Q: What does r2SCAN+D4 give for Ta4TeSe4S3 (space group R3m)?
A: The volume is 22.7 Å³ per atom.